- Sn2Ga3Ag3 (Pmm2), at 2 GPa: DFT-PBE mean density of states in a window of roughly ±0.2 eV centred on EF 0.388 states/eV per atom